First-principles data

According to PBEsol, TaNbV2O10 in P4 has a unit cell dimension a of 6.793 Å, a unit cell dimension c of 4.002 Å, a calculated density of 4.816 g/cm3, a ⟨d_NN⟩ of 1.738 Å, a shortest Ta–X distance (X in the first shell) of 1.834 Å and a distance from tantalum to the furthest atom in its first coordination sphere of 2.168 Å.

At the rev-vdW-DF2 level, Sn3S2Se in C2/m (+1% uniaxial strain along [001]) shows a unit cell dimension a of 11.61 Å, a unit-cell parameter b of 4.120 Å, a unit cell dimension c of 12.62 Å, a calculated density of 5.492 g/cm3, a ⟨d_NN⟩ of 2.650 Å and a shortest Se–X distance (X in the first shell) of 2.742 Å.